{"compound": "Al2Zn2HgNb2Si2", "space_group": "Cmcm", "method": "r2SCAN", "ΔH_f [eV/atom]": -0.29}
{"compound": "hafnium zirconium nitride Hf2ZrN4", "space_group": "C2/m", "method": "r2SCAN", "net magnetization [μ_B/atom]": 0.00}
{"compound": "gallium niobium nitride GaNb3N6", "space_group": "Cm", "method": "r2SCAN", "calculated density [g/cm^3]": 5.80, "energy above the convex hull of competing phases [meV per atom]": 197, "cohesive energy E_c [eV/atom]": 5.88}
{"compound": "AlIr(OH)6", "space_group": "P21", "method": "r2SCAN", "volume per atom [Å³/atom]": 7.1}
{"compound": "Ti-W-Fe compound Ti2W5Fe6", "space_group": "R-3m", "method": "LDA", "bulk modulus [GPa]": 294}
{"compound": "strontium copper fluoride SrCu2F6", "space_group": "Fmmm", "method": "r2SCAN", "ΔH_f [eV/atom]": -2.54}
{"compound": "lanthanum chromium arsenide LaCr3As3", "space_group": "P1", "method": "r2SCAN+rVV10", "net magnetization [μ_B/atom]": 0.23}
{"compound": "VFe3SeS3", "space_group": "Cc", "method": "r2SCAN+D4", "rigidity modulus [GPa]": 44, "E [GPa]": 113}
{"compound": "bismuth rhodium ruthenium oxide BiRhRuO6", "space_group": "P2_1/c", "method": "r2SCAN+rVV10", "ΔH_f [eV/atom]": -1.12}
{"compound": "HfP2Se6", "space_group": "P4_2/m", "method": "r2SCAN+rVV10", "volume per atom [Å³/atom]": 26.9}
{"compound": "MgMn2MoO6", "space_group": "R-3m", "method": "r2SCAN+U", "net magnetization [μ_B/atom]": 0.00}
{"compound": "yttrium niobium sulfide Y2NbS5", "space_group": "P-1", "method": "r2SCAN+rVV10", "volume per atom [Å³/atom]": 20.7}